transition-state theory on optB88-vdW//r2SCAN+rVV10 gives the reaction [C2H3O2]* + CoCp2 → C5H5* + [C2H3O2]Co(C5H5) (CoCp2 = bis(cyclopentadienyl)cobalt) at a full inhibitor layer of acetic acid (bound by AcOH + OH* → C2H3O2* + H2O; 3.4 per nm²) on amorphous SiO2 with 4.1 OH per nm² (1.45 nm² cell, gas at 10 Pa) (remark: not checked against measurements; a higher saddle may lie on the way; from a constrained structure, not a true saddle; one patch of a glass that a learned potential made; the slab has a lower form; with estimated vibrations) a log10 of the forward rate constant from the adsorbed state (s⁻¹) at 250 °C of -2.8.

transition-state theory on HSE06-D3(BJ)//r2SCAN+rVV10 predicts that the reaction RuO4 → RuO4* (in which the surface's Si-N bond parts) at a full inhibitor layer of HCOOH (bound by HCOOH + NH2* → CHO2* + NH3; 4.3 per nm²) on a-Si₃N₄ with 4.3 NH₂/nm² and 4.3 NH/nm² (1.16 nm² periodic slab, gas held at 10 Pa) (remark: not checked against measurements; from a constrained structure, not a true saddle; its edge-sharing tetrahedra may be unusually reactive; one patch of a glass that a learned potential made; other bonds change too; the slab has a lower form; with estimated vibrations) has a log10 of the forward rate constant from the adsorbed state (s⁻¹) at 250 °C of -10.1.

transition-state theory on optB88-vdW//r2SCAN+rVV10 gives the reaction O-H* + Si3H8 → O-SiH2(SiH3)* + SiH4 on a-Al₂O₃ (7.2 OH/nm²) (1.11 nm² periodic slab, gas held at 10 Pa) (remark: r2SCAN+rVV10 missed its lab check on sticking probabilities; a higher saddle may lie on the way; includes a surface proton's move; one patch of a glass that a learned potential made; other bonds change too; the slab has a lower form; with estimated vibrations) a log10 of the forward rate constant from the adsorbed state (s⁻¹) at 250 °C of 1.0.

transition-state theory on rev-vdW-DF2//r2SCAN+rVV10 predicts that the reaction Ta(NMe2)5 → Ta(NMe2)4* + NMe2* (Ta(NMe2)5 = pentakis(dimethylamido)tantalum) at a full inhibitor layer of aniline (bound by aniline → C6H6N* + ½ H2; 1.9 per nm²) on bare ruthenium(0001) (1.57 nm² periodic slab, gas held at 10 Pa) (remark: not checked against measurements; with estimated vibrations) has a log10 of the forward rate constant from the adsorbed state (s⁻¹) at 250 °C of -8.7.